Compound; Symmetry; Case; Functional; Result
triclinic LiBaBiI3Cl3; P1, no. 1; -; SevenNet-l3i5 (machine-learned potential); "polycrystalline shear modulus in the Voigt-Reuss-Hill approximation 6.04 GPa; E_VRH 16.20 GPa; maximum zone-centre phonon frequency ω_max of the modelled cell 245.8 cm⁻¹; Poisson's ratio from the Hill-averaged bulk and shear moduli 0.340; aggregate compressional wave velocity V_P 2.432 km s⁻¹; speed of sound (shear waves, polycrystal) 1.198 km s⁻¹"
triclinic InGaB2As4(010) slab; P1, no. 1; 3.7 Å thin film; HISS; computed direct band gap 2.441 eV